Simulation summary

r2SCAN+rVV10 with independent particles and HSE06's gap, where absorption reaches 1 per μm run on CsZnPO₄ [Pnma, No. 62] (remark: 0.79 eV above the gap) finished: photon energy at which the absorption coefficient reaches 1 μm⁻¹ = 6.88 eV
r2SCAN with independent particles and G0W0's gap, where absorption reaches 1 per μm run on LaInO₂ [R3̄m, No. 166] finished: photon energy at which the absorption coefficient reaches 1 μm⁻¹ = 2.36 eV
r2SCAN+rVV10 with independent particles and HSE06's gap, where absorption reaches 1 per μm run on Cs₂NiAs₂ [Cmcm, No. 63] (remark: by direct transitions alone, 0.20 eV above the indirect gap) finished: photon energy at which the absorption coefficient reaches 1 μm⁻¹ = 1.78 eV
an independent-particle absorption spectrum (r2SCAN, shifted to HSE06's gap) run on K3ICl4 [P-3m1] finished: photon energy at which the absorption coefficient reaches 1 μm⁻¹ = 4.78 eV, IPA optical dielectric constant = 2.70, Abbe number = 24.2, polarization-dependent absorption edge shift = 0.09 eV, calculated blueshift of the optical absorption onset from the electronic band gap = 1.67 eV
r2SCAN+rVV10 with independent particles and HSE06's gap, where absorption reaches 1 per μm run on Ba₂ZnAs₂ [Ibam, No. 72] (remark: by direct transitions alone, 0.23 eV above the indirect gap) finished: photon energy at which the absorption coefficient reaches 1 μm⁻¹ = 1.40 eV
r2SCAN+rVV10 with independent particles and HSE06's gap, where absorption reaches 1 per μm run on InAlSb2 [P-4m2], gap: HSE06, wavelength: 589, thickness: 500 finished: photon energy at which the absorption coefficient reaches 1 μm⁻¹ = 1.36 eV
an independent-particle absorption spectrum (r2SCAN+rVV10, shifted to HSE06's gap) run on Si₂SBr₂ [Cmcm, No. 63] (remark: by direct transitions alone, 0.10 eV above the indirect gap) finished: photon energy at which the absorption coefficient reaches 1 μm⁻¹ = 1.58 eV
r2SCAN with independent particles and HSE06's gap, where absorption reaches 1 per μm run on Ca2ZnWN4 [I-4] (remark: by direct transitions alone, 0.32 eV above the indirect gap) finished: photon energy at which the absorption coefficient reaches 1 μm⁻¹ = 4.24 eV
r2SCAN with independent particles and HSE06's gap, where absorption reaches 1 per μm run on As8O4 [I-42m] (remark: by direct transitions alone, 0.27 eV above the indirect gap) finished: photon energy at which the absorption coefficient reaches 1 μm⁻¹ = 1.95 eV
r2SCAN with independent particles and G0W0's gap, where absorption reaches 1 per μm run on CaMgSi [P4/nmm, No. 129] (remark: by direct transitions alone, 0.11 eV above the indirect gap) finished: photon energy at which the absorption coefficient reaches 1 μm⁻¹ = 0.72 eV
r2SCAN+rVV10 with independent particles and HSE06's gap, where absorption reaches 1 per μm run on LiYSe2 [Cm] (remark: by direct transitions alone, 1.35 eV above the indirect gap) finished: photon energy at which the absorption coefficient reaches 1 μm⁻¹ = 2.87 eV
r2SCAN+rVV10 with independent particles and HSE06's gap, where absorption reaches 1 per μm run on K₄ZnPF₃ [P6₃/mmc, No. 194] finished: photon energy at which the absorption coefficient reaches 1 μm⁻¹ = 2.31 eV